Calculated properties

Compound, Case, Theory, Remark, Result
GaN, "defect pair of a Mn substitutional on Ga and a Li substitutional on Ga, charge -2, spin 2, about Cs symmetry, nucleus: Ga with 4 N at 1.92 to 1.96 Å, 3.2 Å from the atom with the most spin, mean of 2 alike", r²SCAN on HSE06 geometries, the isotropic part lacks core polarization; in a test radical the isotropic part was over 25% off the all-electron value, isotropic ⁶⁹Ga hyperfine coupling a 13.1 MHz; axial ⁶⁹Ga hyperfine coupling b (A∥ = a + 2b) 0.77 MHz
β-Si3N4, "Tc substitutional on Si, total magnetic moment 1 μB for q = -2 and 0 μB for q = -3, metastable configuration at q = -2", DFT-r2SCAN, one charge is never the lowest (negative U); such values missed their lab check, emission width at 0 K (electron capture at charge -2) 0.51 eV; emission width at 0 K (hole capture at charge -3) 0.50 eV
amorphous GeO2, "reaction Ge-O + HBr → Ge-Br + H-O of one molecule with one Ge-O bond, at one 1.75 Å bond picked for a low transition state, with the attacked Ge bonded to 4 O, and the leaving O to 2 Ge at an angle of 127° to the bond", PBE0-D3(BJ) on r²SCAN+rVV10 geometries, a learned potential made the glass, "calculated gap of the cell at Γ (before the molecule comes) 6.01 eV; calculated gap of the cell at Γ (with the molecule beside it, before it reacts) 4.67 eV; calculated gap of the cell at Γ (in the product) 5.33 eV"
zinc-blende Si0.5Ge0.5, "defect pair of a F interstitial defect and a Si vacancy defect, ordered-alloy cell, N↑ − N↓ equivalent to 1 μB with defect charge 0 and 2 μB with defect charge -1", DFT-r2SCAN, the same atoms are lower as another defect; the spin is unsure; from an extrapolated curve; such values missed their lab check, "relaxation energy (charge 0, from the geometry of charge -1) 0.08 eV; Huang Rhys factor (charge 0, from the geometry of charge -1) 6.3"